Simulation summary

## TiNbVW in No. 216, +0.75% equibiaxial strain in (001)
GGA-PBEsol results
D(E) averaged from about 0.2 eV below to about 0.2 eV above EF: 1.642 states/eV per atom
Fermi-surface average of vF: 3.875 10⁵ m/s
elastic strain energy: 1.337 meV per atom
average in-plane stress (tensile positive): 1.857 GPa

## EuCu2Sn2 in No. 12, lattice parameters set to CaCu2Sn2 values
r²SCAN results
remark: doubtful
D(E) averaged from about 0.2 eV below to about 0.2 eV above EF: 0.954 states/eV per atom